{"formula": "Cr2GeI2Pb", "case": "free-standing 2D crystal, biaxial strain ε∥ = +1.5%", "xc": "PBE", "maximum spin magnetic moment on a single atom [μ_B]": 3.931, "energy relative to the unstrained structure [meV atom⁻¹]": 1.518, "average in-plane stress σ2D (+ tensile, − compressive) [N/m]": 0.893}
{"formula": "monoclinic As2CrKO7", "sg": "C2", "xc": "PBE+U", "maximum spin magnetic moment on a single atom [μ_B]": 2.829}
{"formula": "orthorhombic CoGe3Lu", "sg": "Cmmm", "xc": "PBE", "maximum spin magnetic moment on a single atom [μ_B]": 0.000}
{"formula": "tetragonal AsMn2Na2P", "sg": "P4mm", "xc": "PBEsol", "maximum spin magnetic moment on a single atom [μ_B]": 3.269}
{"formula": "rhombohedral Co3GeS2Sn", "sg": "R-3m", "xc": "HSEsol", "maximum spin magnetic moment on a single atom [μ_B]": 0.513}
{"formula": "triclinic Ag5F8Mn", "sg": "P-1", "xc": "r2SCAN", "maximum spin magnetic moment on a single atom [μ_B]": 3.780}
{"formula": "orthorhombic Fe2O5Ti", "sg": "Cmc21", "case": "ε_[100] = -1.5%, uniaxial", "xc": "revPBE", "maximum spin magnetic moment on a single atom [μ_B]": 3.963}
{"formula": "orthorhombic BaNb4O16V2", "sg": "Amm2", "xc": "PBE+U", "maximum spin magnetic moment on a single atom [μ_B]": 0.000}
{"formula": "Te2V", "case": "free-standing 2D crystal, +2.25% in-plane uniaxial strain perpendicular to the shortest lattice vector, other dimensions fixed", "xc": "PBE", "maximum spin magnetic moment on a single atom [μ_B]": 1.094, "energy relative to the unstrained structure [meV atom⁻¹]": 2.368, "uniaxial stress as force per unit width (positive for tension) [N/m]": 0.764}
{"formula": "tetragonal CoGa2Te4", "sg": "P-42m", "xc": "PBE", "maximum spin magnetic moment on a single atom [μ_B]": 1.936}
{"formula": "tetragonal NiRu5Ta2Ti2", "sg": "P4mm", "case": "ε_[100] = -3.6%, uniaxial", "xc": "LDA", "remark": "doubtful: the smearing may have much effect on the result", "maximum spin magnetic moment on a single atom [μ_B]": 0.003}
{"formula": "tetragonal CdF12V2", "sg": "I-42d", "xc": "r2SCAN", "maximum spin magnetic moment on a single atom [μ_B]": 0.000}